Relaxed structures from a DFT study of an adatom of Zr on free-standing monolayer ZrNCl (β)

They can include metastable forms and reference structures, such as a clean host or a free molecule. Learned potentials proposed many of the starting structures, and made any amorphous part.

A slab (Cl54N54Zr55), relaxed in HSE06:
163
Lattice="16.2183 9.3637 0 -16.2183 9.3637 0 0 0 22" pbc="T T F"
Cl 5.409 5.198 6.844
Cl 9.013 5.203 6.846
Cl -3.607 8.323 6.844
Cl 0 8.32 6.846
Cl 3.604 8.326 6.844
Cl 7.206 8.325 6.844
Cl -5.409 11.443 6.844
Cl -1.798 11.444 6.844
Cl -3.603 2.079 6.871
Cl -0.009 2.054 6.902
Cl -9.022 5.208 6.865
Cl -5.414 5.201 6.858
Cl -1.801 5.186 6.864
Cl 1.801 5.192 6.851
Cl -14.44 8.337 6.891
Cl -10.834 8.326 6.87
Cl -7.221 8.32 6.854
Cl 10.826 8.33 6.864
Cl 14.434 8.343 6.902
Cl -12.62 11.434 6.863
Cl -9.015 11.438 6.851
Cl 1.805 11.452 6.851
Cl 5.402 11.456 6.854
Cl 9.007 11.451 6.858
Cl -3.597 14.571 6.851
Cl 0.005 14.575 6.863
Cl 3.591 14.582 6.87
Zr 3.618 4.167 8.643
Zr 1.804 7.282 8.644
Zr 5.409 7.288 8.644
Zr -7.213 10.402 8.649
Zr -3.608 10.398 8.644
Zr 0.002 10.399 8.646
Zr 3.603 10.409 8.649
Zr -9.006 13.525 8.646
Zr -5.405 13.523 8.644
Zr -1.8 13.51 8.643
Zr 1.796 1.048 8.689
Zr -7.21 4.162 8.668
Zr -3.616 4.166 8.657
Zr 0.005 4.157 8.664
Zr -12.625 7.289 8.68
Zr -9.017 7.281 8.665
Zr -5.414 7.284 8.651
Zr -1.804 7.281 8.651
Zr 9.01 7.285 8.651
Zr -10.817 10.403 8.662
Zr 7.203 10.409 8.651
Zr 10.802 10.412 8.657
Zr 1.8 13.529 8.662
Zr 5.403 13.531 8.665
Zr -3.598 16.644 8.664
Zr -0.01 16.647 8.689
Zr -1.809 1.044 8.754
N -5.403 3.119 9.113
N -1.822 3.098 9.108
N 1.82 3.128 9.104
N -10.824 6.249 9.116
N -7.214 6.244 9.106
N 0.001 6.24 9.093
N 3.609 6.248 9.089
N 7.208 6.242 9.092
N 10.814 6.242 9.093
N -3.61 6.255 9.096
N -12.626 9.372 9.127
N -9.016 9.362 9.105
N -5.412 9.366 9.093
N -1.802 9.363 9.092
N 1.804 9.363 9.092
N 5.401 9.367 9.093
N 8.996 9.362 9.096
N 12.624 9.392 9.108
N -10.805 12.483 9.098
N -7.207 12.483 9.092
N -3.607 12.478 9.089
N 0.005 12.479 9.098
N 3.602 12.49 9.105
N 7.204 12.488 9.106
N -1.799 15.587 9.104
N 1.789 15.611 9.127
N -0.004 0.002 9.173
N -7.21 4.162 10.814
N -3.631 4.199 10.811
N 0.047 4.18 10.813
N 3.626 4.176 10.797
N -12.623 7.288 10.829
N -9.014 7.283 10.815
N -5.416 7.292 10.804
N -1.8 7.284 10.802
N 1.809 7.286 10.796
N 5.41 7.288 10.796
N 9.01 7.28 10.802
N -10.812 10.408 10.815
N -7.212 10.405 10.801
N -3.607 10.397 10.796
N 0.001 10.397 10.799
N 3.601 10.406 10.801
N 7.195 10.407 10.804
N 10.766 10.408 10.811
N -9.004 13.527 10.799
N -5.406 13.516 10.796
N -1.804 13.498 10.797
N 1.799 13.522 10.815
N 5.404 13.528 10.815
N -3.597 16.596 10.813
N 1.801 1.064 10.853
N -0.021 16.635 10.853
N -1.8 1.038 11.108
Zr 1.834 3.159 11.241
Zr 7.211 6.244 11.244
Zr 0.012 6.252 11.247
Zr 3.615 6.254 11.242
Zr -5.412 9.365 11.247
Zr -1.803 9.36 11.244
Zr 1.804 9.364 11.245
Zr 5.402 9.367 11.247
Zr -7.208 12.483 11.245
Zr -3.609 12.469 11.242
Zr -5.408 15.59 11.247
Zr -1.819 15.559 11.241
Zr -5.388 3.11 11.271
Zr 5.419 3.127 11.251
Zr -1.832 3.219 11.254
Zr -10.814 6.243 11.265
Zr -7.209 6.235 11.259
Zr -3.618 6.264 11.25
Zr -16.188 9.345 11.27
Zr 12.514 9.339 11.254
Zr -12.608 9.372 11.275
Zr -9.009 9.363 11.256
Zr 8.984 9.365 11.25
Zr 0.001 12.47 11.251
Zr 3.605 12.483 11.256
Zr 7.213 12.489 11.259
Zr 1.798 15.596 11.275
Cl 5.415 5.209 13.048
Cl 0.005 8.323 13.049
Cl 3.606 8.324 13.048
Cl -5.406 11.441 13.048
Cl -1.804 11.432 13.048
Cl -7.206 14.561 13.049
Cl 3.615 2.104 13.067
Cl -9.014 5.204 13.063
Cl -5.403 5.203 13.063
Cl -1.797 5.21 13.067
Cl 1.825 5.216 13.06
Cl -14.415 8.322 13.089
Cl -10.811 8.33 13.067
Cl -7.209 8.329 13.056
Cl -3.605 8.331 13.052
Cl 7.201 8.319 13.052
Cl 10.807 8.314 13.067
Cl 1.799 11.436 13.053
Cl 5.401 11.441 13.056
Cl 9.01 11.44 13.063
Cl -9.004 11.451 13.053
Cl -3.605 14.538 13.06
Cl -0.015 14.544 13.067
Cl 3.598 14.56 13.067
Cl 0.071 2.116 13.336
Cl -1.798 17.606 13.335
Zr -2.353 1.358 13.527
Cl 12.408 11.561 15.156

A slab (Cl54N54Zr55, charge +1, net moment 1 μB), relaxed in HSE06:
163
Lattice="16.2183 9.3637 0 -16.2183 9.3637 0 0 0 22" pbc="T T F"
Cl -9.022 5.209 6.933
Cl -5.402 5.191 6.937
Cl 1.807 5.187 6.936
Cl 5.424 5.205 6.927
Cl -10.84 8.332 6.946
Cl -7.215 8.319 6.93
Cl -3.599 8.298 6.934
Cl 0.005 8.3 6.933
Cl 3.617 8.322 6.927
Cl 7.235 8.334 6.936
Cl -12.621 11.438 6.946
Cl -9.009 11.442 6.93
Cl -5.4 11.435 6.925
Cl -1.794 11.428 6.925
Cl 1.807 11.442 6.93
Cl 9.022 11.447 6.939
Cl 5.409 11.452 6.931
Cl -7.189 14.573 6.932
Cl -3.589 14.569 6.931
Cl 0.004 14.576 6.942
Cl 3.586 14.584 6.945
Cl -0.008 2.053 6.976
Cl -1.797 5.165 6.955
Cl -14.454 8.347 6.978
Cl 10.844 8.337 6.954
Cl 14.433 8.347 6.974
Cl 12.624 11.43 6.96
Zr -7.224 4.172 8.72
Zr -3.61 4.155 8.739
Zr 0.019 4.152 8.743
Zr 3.632 4.171 8.716
Zr -12.627 7.291 8.748
Zr -9.021 7.288 8.727
Zr -5.409 7.277 8.723
Zr -1.797 7.266 8.733
Zr 1.815 7.277 8.72
Zr 5.424 7.291 8.719
Zr 9.027 7.288 8.733
Zr -10.814 10.408 8.732
Zr -7.208 10.399 8.717
Zr -3.601 10.386 8.717
Zr 0.008 10.387 8.718
Zr 3.61 10.405 8.719
Zr 7.214 10.411 8.726
Zr 10.816 10.416 8.742
Zr -8.993 13.528 8.719
Zr -5.397 13.514 8.717
Zr -1.794 13.497 8.712
Zr 1.8 13.523 8.729
Zr 5.397 13.532 8.727
Zr -3.589 16.629 8.733
Zr -1.807 1.047 8.79
Zr 1.798 1.051 8.767
Zr -0.009 16.646 8.76
N -5.416 3.13 9.187
N -1.804 3.082 9.196
N 1.83 3.128 9.187
N -7.216 6.248 9.174
N -3.605 6.225 9.187
N 0.01 6.226 9.182
N 3.623 6.249 9.169
N 7.228 6.249 9.174
N -10.826 6.251 9.184
N -1.796 9.345 9.173
N -12.631 9.377 9.205
N -9.015 9.367 9.176
N -5.406 9.355 9.169
N 1.812 9.355 9.169
N 5.417 9.37 9.171
N 9.029 9.376 9.191
N 12.636 9.375 9.205
N -10.794 12.487 9.173
N -7.198 12.48 9.168
N -3.599 12.467 9.166
N 0.008 12.468 9.171
N 3.601 12.486 9.175
N 7.201 12.49 9.175
N -5.39 15.602 9.178
N -1.792 15.58 9.182
N 1.785 15.612 9.2
N -0.028 0.02 9.26
N 1.791 1.064 10.936
N -7.227 4.173 10.874
N -3.628 4.157 10.914
N 0.05 4.161 10.906
N 3.638 4.178 10.871
N -12.625 7.289 10.898
N -9.017 7.287 10.879
N -5.409 7.28 10.877
N -1.798 7.264 10.885
N 1.817 7.279 10.873
N 5.425 7.29 10.872
N 9.03 7.289 10.886
N -10.811 10.41 10.884
N -7.206 10.4 10.87
N -3.6 10.386 10.87
N 0.006 10.387 10.871
N 3.61 10.403 10.871
N 7.214 10.41 10.879
N 10.817 10.43 10.919
N -8.992 13.53 10.872
N -5.396 13.512 10.87
N -1.797 13.49 10.868
N 1.8 13.52 10.882
N 5.4 13.53 10.879
N -3.583 16.599 10.893
N -0.021 16.64 10.924
N 14.391 10.397 11.244
Zr -5.444 3.145 11.321
Zr -1.814 3.226 11.341
Zr 1.86 3.159 11.321
Zr -10.817 6.245 11.333
Zr 0.024 6.25 11.333
Zr 7.224 6.246 11.324
Zr -7.219 6.251 11.328
Zr -3.617 6.255 11.338
Zr 3.629 6.256 11.322
Zr -1.796 9.35 11.323
Zr 12.545 9.302 11.32
Zr -9.007 9.366 11.327
Zr -5.408 9.36 11.322
Zr 1.813 9.359 11.321
Zr 5.412 9.368 11.323
Zr 9.001 9.371 11.339
Zr -10.785 12.492 11.326
Zr -7.2 12.477 11.321
Zr -3.602 12.457 11.319
Zr 0.008 12.458 11.324
Zr 3.605 12.48 11.326
Zr 7.197 12.492 11.328
Zr -1.803 15.539 11.319
Zr -5.404 15.578 11.329
Zr 1.804 15.59 11.346
Zr -12.603 9.372 11.35
Zr 0.034 18.697 11.36
Cl 3.624 2.102 13.135
Cl -9.016 5.206 13.124
Cl -5.415 5.196 13.129
Cl 1.835 5.21 13.134
Cl 5.428 5.21 13.119
Cl -10.811 8.33 13.131
Cl -7.208 8.324 13.12
Cl -3.604 8.316 13.123
Cl 0.011 8.314 13.121
Cl 3.618 8.325 13.117
Cl 7.22 8.328 13.124
Cl 10.836 8.325 13.147
Cl -8.998 11.449 13.12
Cl -5.4 11.435 13.116
Cl -1.798 11.424 13.116
Cl 1.805 11.433 13.119
Cl 5.407 11.445 13.121
Cl 9.018 11.458 13.129
Cl -3.594 14.537 13.127
Cl -0.009 14.541 13.132
Cl -7.192 14.561 13.121
Cl 3.599 14.56 13.129
Cl -1.796 5.195 13.151
Cl 1.805 17.68 13.157
Cl -1.77 17.585 13.419
Cl 0.114 2.095 13.472
Zr -2.274 1.342 13.653
Cl 12.3 11.535 15.075

A slab (Cl54N54Zr55, charge +1, net moment 1 μB), relaxed in HSE06:
163
Lattice="16.2183 9.3637 0 -16.2183 9.3637 0 0 0 22" pbc="T T F"
Cl -9.027 5.212 7.638
Cl 5.419 5.21 7.643
Cl -7.215 8.321 7.636
Cl -3.598 8.293 7.649
Cl 3.608 8.318 7.639
Cl 7.237 8.333 7.649
Cl -5.4 11.443 7.639
Cl -1.802 11.429 7.644
Cl 1.794 11.441 7.639
Cl -9.011 11.453 7.639
Cl 5.404 11.451 7.635
Cl -3.567 2.059 7.721
Cl -0.027 2.072 7.722
Cl 3.583 2.086 7.664
Cl -1.798 5.146 7.696
Cl -5.398 5.185 7.656
Cl 1.794 5.183 7.667
Cl 9.041 5.224 7.654
Cl -14.454 8.345 7.692
Cl -10.844 8.338 7.653
Cl -0.004 8.285 7.654
Cl 10.863 8.348 7.696
Cl 14.41 8.35 7.722
Cl 9.029 11.446 7.656
Cl -3.591 14.582 7.668
Cl -0.015 14.581 7.665
Cl 3.576 14.586 7.653
Zr -7.229 4.174 9.428
Zr 3.623 4.175 9.44
Zr 7.224 4.171 9.432
Zr -9.026 7.293 9.429
Zr -5.413 7.278 9.432
Zr 1.808 7.274 9.441
Zr 5.422 7.292 9.431
Zr -10.813 10.414 9.438
Zr -7.207 10.405 9.423
Zr -3.604 10.386 9.431
Zr 0 10.386 9.432
Zr 3.604 10.403 9.423
Zr 7.209 10.413 9.432
Zr -5.396 13.524 9.441
Zr -1.804 13.503 9.44
Zr 1.793 13.521 9.438
Zr 5.389 13.534 9.429
Zr 1.799 1.058 9.484
Zr 0.009 4.146 9.496
Zr -3.611 4.151 9.477
Zr -12.635 7.294 9.459
Zr -1.801 7.261 9.457
Zr 9.029 7.292 9.457
Zr 10.818 10.416 9.476
Zr -3.586 16.646 9.496
Zr -0.017 16.64 9.484
Zr -1.79 1.033 9.57
N -0.02 0.012 9.948
N -5.424 3.131 9.908
N 1.82 3.135 9.929
N 5.42 3.13 9.886
N -3.61 6.227 9.906
N 0.005 6.218 9.921
N -10.833 6.255 9.889
N -7.223 6.251 9.879
N 3.618 6.252 9.886
N 7.228 6.253 9.889
N -1.802 9.341 9.89
N -12.626 9.379 9.916
N -9.014 9.37 9.878
N -5.409 9.355 9.877
N 1.805 9.355 9.879
N 5.411 9.371 9.877
N 9.02 9.376 9.906
N -7.2 12.486 9.879
N -3.605 12.468 9.887
N 0 12.468 9.887
N 3.596 12.484 9.878
N 7.193 12.493 9.879
N -5.383 15.613 9.921
N -1.805 15.584 9.929
N 1.783 15.608 9.916
N -1.796 3.092 9.983
N 12.642 9.373 9.983
N -7.24 4.18 11.584
N -3.638 4.167 11.637
N 3.64 4.184 11.597
N 7.226 4.171 11.585
N -12.632 7.293 11.613
N -9.026 7.292 11.582
N -5.42 7.282 11.586
N -1.802 7.265 11.609
N 1.812 7.284 11.591
N 5.424 7.295 11.584
N 9.026 7.292 11.609
N -10.801 10.414 11.589
N -7.207 10.404 11.576
N -3.606 10.383 11.584
N 0.001 10.383 11.585
N 3.605 10.403 11.576
N 7.201 10.416 11.586
N 10.79 10.431 11.637
N -5.402 13.516 11.591
N -1.803 13.483 11.597
N 1.799 13.51 11.59
N 5.39 13.534 11.582
N 1.826 1.081 11.661
N 0.016 4.146 11.673
N -3.582 16.64 11.673
N -0.023 16.606 11.661
N -1.779 1.026 12.044
Zr -5.466 3.156 12.041
Zr -10.823 6.249 12.038
Zr 7.22 6.25 12.04
Zr -7.232 6.259 12.033
Zr 3.629 6.265 12.039
Zr -1.803 9.35 12.04
Zr -9.005 9.37 12.031
Zr -5.414 9.36 12.031
Zr 1.809 9.361 12.032
Zr 5.405 9.372 12.031
Zr -10.781 12.497 12.039
Zr -7.202 12.48 12.032
Zr -3.611 12.452 12.04
Zr 0.005 12.452 12.04
Zr 3.601 12.477 12.031
Zr 7.182 12.497 12.033
Zr -1.827 3.198 12.093
Zr 1.868 3.163 12.069
Zr -3.626 6.26 12.054
Zr 0.018 6.253 12.065
Zr -16.106 9.299 12.091
Zr 12.534 9.347 12.092
Zr -12.584 9.378 12.061
Zr 8.984 9.374 12.054
Zr -1.805 15.528 12.07
Zr -5.406 15.585 12.065
Zr 1.805 15.573 12.061
Cl -9.03 5.213 13.831
Cl -5.446 5.221 13.847
Cl 5.435 5.219 13.836
Cl -10.808 8.332 13.841
Cl -7.219 8.328 13.829
Cl -3.616 8.318 13.84
Cl 0.006 8.318 13.842
Cl 3.618 8.336 13.83
Cl 7.206 8.336 13.84
Cl -8.992 11.449 13.831
Cl -5.41 11.425 13.83
Cl -1.803 11.411 13.836
Cl 1.807 11.426 13.831
Cl 5.397 11.451 13.829
Cl 8.974 11.469 13.847
Cl -7.201 14.563 13.842
Cl 3.599 14.558 13.841
Cl -1.818 5.211 13.886
Cl 1.861 5.259 13.852
Cl -14.416 8.323 13.902
Cl 10.796 8.332 13.886
Cl -12.541 11.471 13.855
Cl -3.625 14.486 13.853
Cl 0.014 14.489 13.855
Cl -3.794 2.189 14.15
Zr 14.587 10.303 14.313
Cl 0.36 2.363 14.361
Cl -1.866 17.231 14.365

A slab (Cl54N54Zr55, charge +2, net moment 2 μB), relaxed in HSE06:
163
Lattice="16.2183 9.3637 0 -16.2183 9.3637 0 0 0 22" pbc="T T F"
Cl -3.608 2.083 7.549
Cl 0.009 2.083 7.549
Cl -1.8 17.678 7.549
Cl 3.578 2.081 7.585
Cl -1.8 5.115 7.623
Cl -9.027 5.211 7.564
Cl -5.391 5.176 7.585
Cl 1.791 5.176 7.585
Cl 5.427 5.211 7.564
Cl 9.052 5.232 7.578
Cl -10.857 8.341 7.577
Cl -7.214 8.316 7.562
Cl -3.595 8.272 7.578
Cl -0.005 8.272 7.578
Cl 3.614 8.316 7.562
Cl 7.257 8.341 7.578
Cl -14.488 8.364 7.622
Cl 10.888 8.364 7.623
Cl -5.395 11.439 7.562
Cl -1.8 11.421 7.564
Cl 1.795 11.439 7.562
Cl 9.04 11.444 7.585
Cl -9.009 11.453 7.562
Cl 5.409 11.453 7.562
Cl -3.587 14.588 7.585
Cl -0.013 14.588 7.585
Cl 3.566 14.595 7.578
Zr -1.8 1.039 9.209
Zr -7.231 4.175 9.346
Zr 3.631 4.175 9.346
Zr -9.028 7.294 9.345
Zr 5.429 7.294 9.345
Zr -7.206 10.403 9.338
Zr -3.602 10.379 9.345
Zr 0.003 10.379 9.345
Zr 3.606 10.403 9.339
Zr -8.987 13.535 9.345
Zr -1.8 13.495 9.346
Zr 5.388 13.535 9.345
Zr 1.79 1.058 9.398
Zr -3.611 4.138 9.398
Zr 0.012 4.138 9.398
Zr -12.638 7.296 9.374
Zr -5.412 7.271 9.352
Zr -1.8 7.252 9.374
Zr 1.812 7.271 9.352
Zr 9.038 7.296 9.374
Zr -10.815 10.415 9.352
Zr 7.216 10.415 9.352
Zr 10.829 10.422 9.398
Zr -5.391 13.522 9.352
Zr 1.791 13.522 9.352
Zr -3.578 16.648 9.398
Zr -0.022 16.648 9.398
N -5.417 3.127 9.834
N 1.818 3.128 9.834
N 5.424 3.13 9.801
N -7.223 6.249 9.801
N -3.606 6.199 9.835
N 0.006 6.199 9.835
N 3.623 6.249 9.801
N -10.839 6.258 9.809
N 7.239 6.258 9.809
N -5.407 9.349 9.796
N -1.8 9.329 9.809
N 1.808 9.349 9.796
N -12.647 9.387 9.835
N -9.018 9.372 9.796
N 5.418 9.372 9.797
N 9.047 9.387 9.835
N -7.193 12.487 9.796
N -3.601 12.465 9.801
N 0.001 12.465 9.801
N 3.593 12.487 9.796
N 7.195 12.494 9.801
N -5.365 15.622 9.835
N -1.8 15.589 9.834
N 1.766 15.622 9.835
N -0.095 0.055 9.886
N -1.8 3.007 9.886
N 12.714 9.418 9.886
N -7.234 4.177 11.503
N 3.635 4.177 11.503
N -12.638 7.296 11.526
N -9.026 7.292 11.498
N -5.409 7.274 11.503
N -1.8 7.252 11.526
N 1.81 7.275 11.503
N 5.427 7.292 11.498
N 9.038 7.296 11.526
N -10.813 10.411 11.503
N -7.206 10.403 11.491
N -3.602 10.381 11.498
N 0.002 10.381 11.498
N 3.606 10.403 11.491
N 7.214 10.411 11.503
N -8.99 13.535 11.498
N -5.395 13.522 11.503
N -1.8 13.491 11.503
N 1.796 13.523 11.503
N 5.39 13.535 11.498
N 1.78 1.066 11.569
N -3.613 4.126 11.569
N 0.013 4.126 11.569
N 10.839 10.429 11.569
N -3.567 16.653 11.569
N -0.033 16.653 11.569
Zr -9.008 9.371 11.948
Zr -5.411 9.358 11.948
Zr 1.812 9.358 11.948
Zr 5.409 9.371 11.948
Zr -7.199 12.479 11.948
Zr 3.599 12.479 11.948
Zr -5.47 3.158 11.973
Zr -1.8 3.181 12.006
Zr 1.871 3.158 11.973
Zr -10.824 6.249 11.957
Zr -3.621 6.248 11.978
Zr 0.021 6.248 11.978
Zr 7.224 6.249 11.957
Zr -7.232 6.261 11.952
Zr 3.632 6.261 11.952
Zr -16.163 9.331 12.005
Zr -1.8 9.346 11.957
Zr 12.563 9.331 12.006
Zr -12.597 9.375 11.977
Zr 8.997 9.375 11.978
Zr -10.78 12.495 11.952
Zr -3.607 12.451 11.952
Zr 0.007 12.451 11.952
Zr 7.18 12.495 11.952
Zr -1.8 15.528 11.973
Zr -5.401 15.585 11.978
Zr 1.801 15.585 11.977
N -1.8 1.039 12.197
Cl -9.029 5.213 13.742
Cl 5.429 5.213 13.742
Cl -10.818 8.334 13.749
Cl -7.216 8.327 13.738
Cl -3.608 8.309 13.75
Cl 0.009 8.309 13.75
Cl 3.617 8.328 13.738
Cl 7.218 8.334 13.75
Cl -8.998 11.449 13.738
Cl -5.404 11.431 13.738
Cl -1.8 11.419 13.742
Cl 1.804 11.431 13.738
Cl 5.398 11.449 13.738
Cl -7.192 14.565 13.75
Cl 3.592 14.565 13.749
Cl -5.443 5.226 13.756
Cl -1.8 5.179 13.8
Cl 1.844 5.226 13.756
Cl -14.432 8.332 13.799
Cl 10.833 8.333 13.8
Cl -12.57 11.464 13.756
Cl 8.971 11.464 13.756
Cl -3.604 14.517 13.756
Cl 0.005 14.518 13.756
Cl -3.919 2.263 14.274
Cl 0.321 2.266 14.272
Cl -1.802 17.316 14.272
Zr -1.798 1.038 14.451

A slab (Cl54N54Zr55, net moment 2 μB), relaxed in HSE06:
163
Lattice="16.2183 9.3637 0 -16.2183 9.3637 0 0 0 22" pbc="T T F"
Cl -3.602 2.079 7.578
Cl -0.004 2.08 7.587
Cl 3.579 2.08 7.609
Cl -1.801 5.129 7.641
Cl -9.028 5.212 7.583
Cl -5.397 5.182 7.604
Cl 1.791 5.181 7.604
Cl 5.421 5.21 7.588
Cl 9.044 5.228 7.599
Cl -10.854 8.339 7.602
Cl -7.216 8.319 7.585
Cl -3.598 8.281 7.593
Cl -0.006 8.281 7.6
Cl 3.611 8.318 7.585
Cl 7.247 8.339 7.593
Cl 14.415 8.327 7.586
Cl -14.481 8.361 7.641
Cl 10.875 8.358 7.641
Cl -5.399 11.441 7.585
Cl -1.802 11.427 7.587
Cl 1.795 11.44 7.581
Cl 9.032 11.446 7.603
Cl -9.01 11.453 7.581
Cl 5.406 11.453 7.585
Cl -3.591 14.585 7.603
Cl -0.012 14.587 7.609
Cl 3.569 14.593 7.601
Zr -1.811 1.044 9.292
Zr 1.792 1.051 9.441
Zr -3.615 4.143 9.434
Zr 0.015 4.149 9.438
Zr -7.237 4.177 9.387
Zr 3.623 4.176 9.391
Zr -12.643 7.299 9.422
Zr -9.029 7.29 9.39
Zr -5.411 7.278 9.394
Zr -1.806 7.261 9.416
Zr 1.81 7.27 9.398
Zr 5.427 7.296 9.39
Zr 9.026 7.296 9.415
Zr -10.811 10.417 9.398
Zr -7.211 10.406 9.383
Zr -3.604 10.379 9.39
Zr 0.004 10.386 9.39
Zr 3.6 10.405 9.383
Zr 7.211 10.411 9.395
Zr 10.821 10.423 9.433
Zr -8.992 13.531 9.39
Zr -5.391 13.525 9.397
Zr -1.806 13.5 9.39
Zr 1.792 13.518 9.397
Zr 5.39 13.538 9.39
Zr -3.585 16.638 9.437
Zr -0.014 16.65 9.441
N 5.414 3.136 9.83
N 7.229 6.247 9.837
N -10.844 6.262 9.839
N -7.216 6.254 9.829
N 3.628 6.253 9.83
N -1.794 9.34 9.837
N 1.803 9.345 9.827
N -9.017 9.363 9.827
N -5.416 9.357 9.826
N 5.408 9.377 9.826
N -7.19 12.491 9.827
N -3.604 12.458 9.83
N -0.007 12.473 9.83
N 3.602 12.488 9.827
N 7.191 12.486 9.829
N -0.096 0.058 9.903
N -1.788 3.034 9.902
N -5.427 3.135 9.852
N 1.812 3.117 9.857
N -3.611 6.202 9.858
N -0.004 6.219 9.86
N 10.831 6.26 9.86
N -12.628 9.39 9.863
N 9.043 9.386 9.858
N 12.692 9.395 9.901
N -1.792 15.596 9.856
N 1.769 15.605 9.863
N -7.227 4.174 11.539
N 3.647 4.176 11.543
N 7.225 4.181 11.54
N -9.027 7.302 11.54
N -5.423 7.274 11.543
N 1.807 7.29 11.545
N 5.416 7.287 11.539
N -10.818 10.405 11.545
N -7.199 10.4 11.533
N -3.606 10.394 11.539
N -0.007 10.377 11.54
N 3.614 10.401 11.533
N 7.204 10.422 11.543
N -5.409 13.514 11.544
N -1.791 13.484 11.542
N 1.795 13.528 11.545
N 5.382 13.527 11.54
N 1.787 1.085 11.611
N 0 4.126 11.607
N -3.625 4.154 11.597
N -12.624 7.29 11.569
N -1.793 7.256 11.565
N 9.039 7.291 11.565
N 12.639 7.3 11.605
N 10.811 10.42 11.596
N -0.044 16.632 11.61
Zr -5.464 3.153 11.987
Zr -1.812 3.182 12.011
Zr 1.867 3.168 11.994
Zr -10.82 6.246 11.985
Zr 0.021 6.246 12.001
Zr -7.235 6.258 11.979
Zr -3.622 6.257 12
Zr 3.622 6.259 11.979
Zr 7.22 6.254 11.985
Zr -16.148 9.321 12.013
Zr -1.807 9.348 11.985
Zr 12.559 9.342 12.01
Zr -12.603 9.374 12.003
Zr -9.008 9.376 11.978
Zr -5.409 9.358 11.977
Zr 1.81 9.365 11.977
Zr 5.409 9.368 11.977
Zr 8.988 9.372 11.999
Zr -10.779 12.492 11.98
Zr -7.206 12.478 11.977
Zr -3.608 12.461 11.979
Zr 0.009 12.451 11.98
Zr 3.594 12.478 11.977
Zr 7.183 12.5 11.978
Zr -1.812 15.528 11.993
Zr -5.4 15.585 12.001
Zr 1.8 15.59 12.003
N -1.776 1.03 12.173
Cl -9.027 5.211 13.794
Cl -5.443 5.223 13.8
Cl -1.806 5.175 13.839
Cl 1.84 5.23 13.806
Cl 5.427 5.214 13.789
Cl -14.439 8.336 13.848
Cl -10.819 8.334 13.798
Cl -7.217 8.328 13.786
Cl -3.611 8.312 13.802
Cl 0.005 8.31 13.796
Cl 3.614 8.329 13.787
Cl 7.215 8.334 13.802
Cl 10.834 8.34 13.838
Cl -8.998 11.45 13.793
Cl -5.406 11.433 13.786
Cl -1.802 11.421 13.79
Cl 1.803 11.432 13.793
Cl -12.57 11.468 13.801
Cl 5.398 11.45 13.786
Cl 8.973 11.464 13.801
Cl -3.609 14.52 13.806
Cl 0.002 14.516 13.8
Cl -7.194 14.568 13.797
Cl 3.591 14.566 13.798
Cl -3.894 2.247 14.312
Zr -1.769 1.027 14.422
Cl 0.332 2.275 14.359
Cl -1.804 17.31 14.352
